Calculated properties

Q: What does TASK give for yttrium substituting for aluminum near the interface of amorphous Al2O3 on amorphous InGaZnO4 (0.5 Å into the amorphous InGaZnO4 from interface 2, at a site bonded to 4 O) (remark: one site in one model; shallow levels aren't counted; includes a wider rearrangement of the stack)?
A: The lowest-formation-energy charge state across the whole amorphous InGaZnO4 band gap is 0.00 e.

Task: estimate the HSE06 result for V_O + H near the interface of a-SiO2 on a-InGaZnO4 (1.5 Å into the amorphous SiO2 from interface 2) (remark: one site in one model; shallow levels aren't counted; the passivant doesn't stay bonded at the defect; includes a wider rearrangement of the stack).
Answer: lowest-formation-energy charge state across the whole amorphous InGaZnO4 band gap 3 e